Calculated properties

| compound | symmetry | case | theory | result |
|---|---|---|---|---|
| Te₅W | Cmcm | - | vdW-DF-cx | net moment 0.00 μB per atom |
| Ag₂GeTe₄Zn | I4̄2m | - | HSE06 | computed band gap 0.34 eV |
| AsGaSZn | Pmm2 | - | r2SCAN | energy of formation -0.69 eV per atom |
| Ba₂O₁₆Te₇ | C2 | (111̄) surface plane | r2SCAN | surface energy 0.33 J/m² |
| AsCd₈I₄P₂Sb | P4̄ | - | r²SCAN+rVV10 | net moment 0.00 μB per atom |
| nevskite (bismuth monoselenide) | - | - | HSE06 with spin-orbit coupling | band gap by HSE06 with spin-orbit coupling 0.00 eV; topological band gap by HSE06 0.00 eV |
| Bi₄PbSe | P3m1 | - | r²SCAN+rVV10 | net moment 0.00 μB per atom |
| Zn2InAsSe2 | Imm2 | - | r²SCAN+rVV10 | density 5.43 g/cm³; cohesive energy 3.04 eV/atom |
| nickel sesquioxide | C2/m | - | HSE06 | net moment 0.00 μB per atom |
| BeCl₂GeS₂ | I4₁/a | - | r2SCAN | energy of formation -0.99 eV per atom |
| potassium ferrite | Pna2₁ | - | r²SCAN+U | largest longitudinal piezoelectric stress coefficient 0.35 C/m²; largest longitudinal piezoelectric strain coefficient 11.2 pC/N; largest piezoelectric shear coefficient 20.2 pC/N; hydrostatic piezoelectric coefficient 4.1 pC/N; least principal strain coefficient in a field along the polar axis -11.2 pC/N; largest transverse coefficient e31,f of a clamped film 0.58 C/m² |
| CoNaO₄Pt | Imma | (110) surface plane, treated as non-magnetic | r2SCAN | surface energy 1.28 J/m² |
| CsGaSnTe₄ | P4/nbm | - | r²SCAN+rVV10 | volume 42.1 Å³ per atom |
| InSi₂Y₂ | P4/mbm | gap: HSE06, wavelength: 365, period: 100, width: 30, height: 150 | r²SCAN, with independent particles | film's refractive index n at 365 nm 2.52; film's extinction coefficient k at 365 nm 3.15 |
| HfSe2 | R-3m | - | rev-vdW-DF2 | volume 25.6 Å³ per atom |
| barium orthoarsenate | R3̄m | - | HSE06 | computed least direct gap 6.49 eV |